Computed values

Within r²SCAN+rVV10, Te6TiV2 [P-1] is found to have a μ_Ti of 0.05 μB. Within r²SCAN, Ag5MgSr12 [Immm] is found to have a μ_Mg of 0.19 μB.